Simulation summary

rVV10 run on Bi4Sb2SeTe8 (P3m1, trigonal) finished: computed gap between filled and empty levels = 0.160 eV
LDA run on ZrSnS3Se (Imm2, orthorhombic), Pb substituting for Sn (Pb(Sn)), 1 of 4 replaced finished: computed gap between filled and empty levels = 0.000 eV
r²SCAN+rVV10 run on altaite (PbTe), Rh substituting for Pb (Rh(Pb)), 1 of 16 replaced finished: computed gap between filled and empty levels = 0.000 eV
HSE06 run on ordered In0.875Ga0.125As0.625Sb0.375 (Pm, monoclinic), neutral As vacancy defect (Vac(As)) (site 5 of 5), 32-atom supercell finished: computed gap between filled and empty levels = 0.000 eV